clean RuAl(110), Si atom (bonded to 2 N and 2 C) of intact adsorbed SiMe2(NMe2)2, θ = 1.00 nm⁻²
functional: r²SCAN+rVV10
length of the Si–N bond: 1.81 Å
shortest Si–C bond: 1.87 Å
length of the longest silicon–carbon bond: 1.88 Å
height above the topmost non-hydrogen atom of the adsorbate-free surface: 3.2 Å

gaseous GeH
functional: PBE0-D3(BJ)
d_Ge-H (central atom-ligand bond): 1.597 Å
q(Ge) of the central atom, IAO: 0.10 e
Bader charge of the central Ge atom: 0.42 e

two-atom system of uncharged Ni and Nb in free space, lowest potential curve found, separated-atom asymptote set to zero
functional: scalar-relativistic CCSD(T)
remark: not checked against measurements
interaction potential at an internuclear distance of 0.3 Å: 7468.3 eV
interaction potential at an internuclear distance of 0.35 Å: 4996.7 eV
interaction potential at an internuclear distance of 0.4 Å: 3482.3 eV
interaction potential at an internuclear distance of 0.45 Å: 2479.6 eV
interaction potential at an internuclear distance of 0.5 Å: 1810.5 eV
interaction potential at an internuclear distance of 0.6 Å: 1006.1 eV

the reaction Ru(EtCp)(dmpd)* + H* → Ru(EtCp)* + Hdmpd* on Ru(0001), Hdmpd: 2,4-dimethyl-1,3-pentadiene, dmpd: 2,4-dimethylpentadienyl
functional: harmonic transition-state theory on r²SCAN+rVV10//rev-vdW-DF2
remark: the same calculation in rev-vdW-DF2 missed its lab check on barriers; the path may rise further; only an estimate, as no saddle converged
log10 of the site-normalized backward rate constant in s⁻¹ at unit coverages, 300 °C: -17.8

ZnInGaO4 in R3m, Co on Zn's site
functional: DFT-r2SCAN
number of unpaired spins in charge state +2: 5
number of unpaired spins in charge state +1: 4
number of unpaired spins in charge state 0: 3
on-site magnetic moment of Co in the +2 charge state, integrated over the PAW sphere: 3.16 μ_B
on-site magnetic moment of Co in the +1 charge state, integrated over the PAW sphere: 3.01 μ_B
on-site magnetic moment of Co in the 0 charge state, integrated over the PAW sphere: 2.64 μ_B

amorphous In-Ga-Zn oxide (In:Ga:Zn = 2:1:2), O atom (bonded to 3 In and 1 Zn; 3.34 Å from the defect) at interstitial H (charge -1; as a hydroxyl; nearest metals Zn at 2.4 Å, Zn at 2.4 Å, Zn at 2.6 Å, In at 2.9 Å and In at 3.0 Å)
functional: HSE06 on r²SCAN geometries
remark: such values missed their lab check; a learned potential made the glass; it may ionize in a larger cell; metals trap two of the electrons, and in HSE06 such forms are almost never as stable as charge +1; includes a lasting rearrangement of the glass
¹⁷O C_Q: -2.31 MHz

scandium trialuminide in Pm-3m, No. 221, Fe_Sc at the (111) CTB
functional: DFT-r2SCAN
Q<sub>Bader</sub>(Fe), site nearest the fault plane: -0.27 e
d<sub>NN</sub>(Fe), site closest to fault plane: 2.797 Å
iron Bader net charge away from the fault (bulk-like site): -0.33 e
d<sub>NN</sub>(Fe) far from the fault: 2.805 Å
relaxation volume at a bulk-like site far from the fault plane: -8.9 Å^3

amorphous Al<sub>2</sub>O<sub>3</sub> capped with amorphous ZrO<sub>2</sub>, O atom (bonded to 2 Al at 1.84 to 1.92 Å and 1 Zr at 2.10 Å; 2.2 Å from the defect's centre; 0.4 Å into the amorphous Al2O3 from the interface) at an O vacancy (charge +2; 0.6 Å into the amorphous ZrO2 from the interface) in a stack
functional: HSE06 ΔSCF
remark: atoms' shifts narrowly missed their lab check; one small model of the interface; includes a wider rearrangement of the stack; includes this model's interface dipole
E<sub>B</sub> − ⟨E<sub>B</sub>⟩ for O 1s (average taken inside the amorphous ZrO<sub>2</sub> without the defect): 2.15 eV

rearranged model of amorphous Al<sub>2</sub>O<sub>3</sub> with OH termination in which chlorine replaces 3.6 OH groups per square nanometer, removal of one surface atom as AlCl3(g), 1.11 nm² surface cell
functional: HSE06//r²SCAN+rVV10
remark: not checked against measurements; a rebuilt layer, which a real surface needn't reach; an upper bound; one patch of a glass that a learned potential made
energy of removal at the most favourable site found, using surface ligands where any are needed: 4.61 eV

amorphous TiSi2O6, reaction Ti-O + H2O → Ti-OH + H-O of one molecule with one Ti-O bond, at one 1.75 Å bond picked for a low transition state, with the attacked Ti bonded to 4 O, and the leaving O to 2 Ti at an angle of 99° to the bond
functional: rev-vdW-DF2 on r²SCAN+rVV10 geometries
remark: barely checked against measurements; a learned potential made the glass; other bonds change too; probably about 0.2 eV too low, to judge by coupled cluster on molecules; the search is unsure in glasses with a metal; the attacked bond doesn't fully break
activation energy E<sub>a</sub> from the lowest-energy pre-reaction state at the bond: 1.02 eV

MeSH adsorbed on fluorinated monoclinic HfO2(-111), with 18.3 F per nm², non-dissociative adsorption, θ = 0.76 nm⁻²
functional: r²SCAN+rVV10
remark: the surface is metastable, as it has a lower form; a bond of the surface opens
shortest adsorbate–surface S–Hf distance: 2.92 Å
largest adsorption-induced change in S-C bond length: 0.003 Å
largest adsorption-induced change in C-H bond length: -0.002 Å
largest adsorption-induced change in S-H bond length: 0.001 Å

germanium in Fd-3m, No. 227, lattice Ge atom given an initial recoil energy, PKA bonded to 4 Ge, 144-atom supercell, T = 0 K, recoil about 3° off [-1-1-1] and 69° from the direction to a bonded neighbor, impact parameter 2.1 Å with the Ge atom 4.2 Å ahead, single trajectory at a PKA energy of 9.95 eV
functional: HSE06 on r²SCAN geometries
remark: not checked against measurements
highest potential energy of any trajectory frame, referenced to the ideal crystal: 9.03 eV

the aqueous cleavage of the Ge-H bond of Ge(SiH3)(OH)2-H (a cluster model of SiGe) by HF, 3 further explicit waters, etchant at 1 mol/L, direct path with no adduct
functional: DLPNO-CCSD(T)/CBS//B3LYP-D4 plus ωB97M-V/SMD solvation
remark: this method missed its lab check
relative Gibbs energy of the pre-reactive complex (25 °C, separated reactants as zero): 19.6 kJ mol⁻¹
free energy barrier measured from the isolated reactants at 25 °C for forming Ge–F and breaking Ge–H with H transfer: 132.7 kJ mol⁻¹
G(product complex) − G(separated reactants) at 25 °C: -14.2 kJ mol⁻¹

the gas-phase dissociative ionization e⁻ + WO2(OMe)2 → WO2(OMe)⁺ + OCH3 + 2 e⁻
functional: ωB97M-V//ωB97X-D3(BJ)
remark: not checked against measurements
thermochemical onset at 0 K: 13.38 eV

H-transfer step from adsorbed CH<sub>2</sub>CHCHC to the Mo(110) surface, CH<sub>2</sub>CHCHC* → CHCHCHC* + H*
functional: harmonic transition-state theory on optB88-vdW//rev-vdW-DF2
remark: the same calculation in rev-vdW-DF2 missed its lab check on barriers
base-10 logarithm of the forward reaction rate constant in s⁻¹ at 200 °C: 10.6
base-10 logarithm of the forward reaction rate constant in s⁻¹ at 300 °C: 11.1
base-10 logarithm of the forward reaction rate constant in s⁻¹ at 400 °C: 11.4
log10 of the site-normalized backward rate constant in s⁻¹ at unit coverages, 300 °C: 4.6

a-In-Zn-O (cation ratio In:Zn = 1:5), Zn atom (neighbours O at 1.91, 1.94, 1.99 and 2.00 Å; nearest metal Zn at 2.88 Å; 5.05 Å from the defect) at an O vacancy (charge +1; the missing O was bonded to 4 Zn; nearest metals Zn at 1.9 Å, Zn at 1.9 Å, Zn at 2.0 Å, Zn at 2.1 Å and Zn at 3.5 Å)
functional: LAK on r²SCAN geometries
remark: a learned potential made the glass; it may ionize in a larger cell; this form is never the stable one in HSE06
s-channel spin population in the atom's projector augmented-wave sphere: 0.004 electrons
p spin population ρ<sub>p</sub> inside the atom's PAW sphere: 0.005 electrons
d-orbital spin population in the atom's PAW sphere: 0.003 electrons

zinc-blende SiGe in F-43m, P on Si's site next to a vacancy of Si, an ordered alloy, charge 0, spin 1/2, about C1 symmetry
functional: DFT-HSE06
remark: the ground state is unsure
total spin population on the Ge atoms: 0.68 electrons
total spin population on the P atoms: 0.00 electrons
total spin population on the Si atoms: 0.32 electrons

4H-SiC in P63mc, interstitial Ta
functional: DFT-r2SCAN
QTAIM charge of the Ta atom with the defect in the +5 charge state: 1.90 e
QTAIM charge of the Ta atom with the defect in the +4 charge state: 1.65 e
QTAIM charge of the Ta atom with the defect in the +2 charge state: 1.07 e
QTAIM charge of the Ta atom with the defect in the 0 charge state: 0.50 e
QTAIM charge of the Ta atom with the defect in the -1 charge state: 0.36 e

methylated a-SiO<sub>2</sub> representing SiOCH, with surface densities of 2.8 nm⁻² for Si-CH<sub>3</sub> and 1.4 nm⁻² for OH, reaction [C8H18O3P]* + Ru(tmm)(CO)3 → [C8H18O3P]Ru(tmm)(CO)2* + CO (Ru(tmm)(CO)3 = tricarbonyl(trimethylenemethane)ruthenium) at a full inhibitor layer of octylphosphonic acid (bound by OctPO3H2 + OH* → PC8H18O3* + H2O; 0.7 per nm²), 1.45 nm² supercell
functional: ωB97M-V//r²SCAN+rVV10
remark: not checked against measurements; one patch of a glass that a learned potential made; the separated products may be too high; the slab may have a lower form
ΔE<sub>r</sub> for non-interacting reactants going to non-interacting products: 0.86 eV

rhodium in Fm-3m, No. 225, bound vacancy–chlorine pair, Cl coordinated by 12 Rh, vacancy formation energy included, Cl referenced to gas-phase Cl<sub>2</sub>
functional: DFT-r2SCAN
remark: not checked against measurements
solution energy E<sub>sol</sub> excluding zero-point energy: 2.71 eV
solution energy E<sub>sol</sub> including zero-point energy: 2.72 eV

bare Cu(111) versus amorphous Ta2O5 with 4.7 OH per nm², initial uptake of HfCl4 after the inhibitor acetylacetone (enol) (100 Pa; a full layer wherever it stays), precursor at 10 Pa
functional: transition-state theory on r²SCAN+rVV10 (no better than guessing on published processes)
remark: this method missed its lab check on sticking probabilities; first steps on ideal surfaces, not a film's selectivity; one patch of a glass that a learned potential made; the slab has a lower form; this approach missed its lab check on selectivity; uptake on Cu(111) may be too high
log10 of the uptake selectivity for Cu(111) over Ta<sub>2</sub>O<sub>5</sub> (ratio of rates) at 150 °C: 0.0

gas-phase bond fission of SbO<sub>2</sub> yielding SbO + O
functional: B2GP-PLYP-D3(BJ)//ωB97X-D3(BJ)
remark: not checked against measurements
bond dissociation energy (BDE) at 0 K: 2.89 eV

wurtzite Al0.67Sc0.33N with Ca on 4.17% of the cation sites and Ti on 4.17% of the cation sites, stress-free, one quasi-random Al28Sc16Ti2Ca2N48 cell, single domain
functional: DFT (LDA)
remark: not checked against measurements
elastic constant C<sub>11</sub>: 288 GPa
elastic constant C<sub>12</sub>: 158 GPa
elastic constant C<sub>13</sub>: 141 GPa
elastic constant C<sub>33</sub>: 167 GPa
elastic constant C<sub>44</sub>: 98 GPa

CH<sub>3</sub>CCC(CH<sub>3</sub>)O(ads) → CH<sub>3</sub>CCCCH<sub>3</sub>(ads) + O(ads) on RhAl(110) with mixed Al/Rh termination
functional: harmonic transition-state theory on rev-vdW-DF2
remark: this method missed its lab check on barriers
base-10 logarithm of the forward reaction rate constant in s⁻¹ at 200 °C: 2.2
base-10 logarithm of the forward reaction rate constant in s⁻¹ at 300 °C: 4.0
base-10 logarithm of the forward reaction rate constant in s⁻¹ at 400 °C: 5.3
log10 of the site-normalized backward rate constant in s⁻¹ at unit coverages, 300 °C: 5.2
log10 of the reactive sticking coefficient at 300 °C: 0.0

N vacancy close to the GaN(0001)/Al<sub>2</sub>O<sub>3</sub> interface, 0.9 Å into GaN from interface 2, N-polarity (000-1) face of GaN touching Al<sub>2</sub>O<sub>3</sub>, 1 bonds to Al and 3 to Ga
functional: TASK
remark: one site in one model; the same calculation in HSE06 missed its lab check
defect transition level (+1/0) above E<sub>V</sub> of GaN: 3.03 eV

Nb<sub>2</sub>AlC MAX phase in P6<sub>3</sub>/mmc, No. 194, r2SCAN-relaxed structure
functional: DFT-PBEsol
ballistic conductance per unit area across the (0001) plane: 0.275 ×10¹⁵ S/m²
ballistic conductance per unit area across the (10-10) plane: 0.665 ×10¹⁵ S/m²
ballistic conductance per unit area across the (11-20) plane: 0.670 ×10¹⁵ S/m²
ballistic conductance per unit area across the (10-11) plane: 0.657 ×10¹⁵ S/m²

SiBr<sub>2</sub>N(CH<sub>3</sub>)<sub>2</sub> on the Si-terminated (110) surface of Mo<sub>3</sub>Si
functional: rev-vdW-DF2
net Bader charge of the adsorbate: -0.56 e
ΔΦ<sub>ads</sub> at an area of 1.35 nm² per adsorbate: -0.21 eV
highest adsorbate normal-mode frequency (harmonic approximation): 3023 cm⁻¹

layered hexagonal (held flat) Al0.83Sc0.17N with Ga on 33.3% of the cation sites, stress-free, one quasi-random Al24Ga16Sc8N48 cell
functional: HSE06 on r²SCAN+rVV10 geometries
remark: not checked against measurements
ΔE relative to wurtzite: 250.3 meV per formula unit

two-atom system of uncharged Cl and Hg in free space, lowest potential curve found, separated-atom asymptote set to zero
functional: scalar-relativistic MP2
remark: not checked against measurements
interaction potential at an internuclear distance of 1 Å: 149.4 eV
interaction potential at an internuclear distance of 1.1 Å: 96.04 eV
interaction potential at an internuclear distance of 1.2 Å: 62.59 eV
interaction potential at an internuclear distance of 1.3 Å: 40.88 eV
interaction potential at an internuclear distance of 1.4 Å: 26.45 eV
interaction potential at an internuclear distance of 1.5 Å: 16.77 eV

interstitially C-doped 31° (-5 -3 4)/(-3 2 1) asymmetric GB in theta-phase CuAl<sub>2</sub>, site no. 86 of 95 in order of increasing energy from a machine-learning potential, 0.91 solutes per nm²
functional: PBEsol + Landauer transport
remark: the same calculation in r2SCAN missed its lab check on pure metals' clean boundaries
additional specific resistance due to the solute: 0.088 fΩ m²
specific resistance: 1.02 fΩ m²
average electron reflection coefficient, incident from the (-5 -3 4) grain: 50.7 %
average electron reflection coefficient, incident from the (-3 2 1) grain: 49.2 %
ballistic Landauer conductance per unit area: 0.4901 ×10¹⁵ S/m²

product complex of the gas-phase ligand exchange Mo(N(CH3)2)4 + BH3 → MoH(N(CH3)2)3 + BH2N(CH3)2, spin-zero state
functional: ωB97M-V//ωB97X-D3(BJ) (ωB97X-V for some structures)
remark: not checked against measurements
enthalpy relative to the separated reactants at 298 K: -164.8 kJ mol⁻¹

gaseous Me2CO, name: acetone
functional: B2GP-PLYP-D3(BJ)//ωB97X-D3(BJ)
IP_vert: 9.77 eV
AIE: 9.63 eV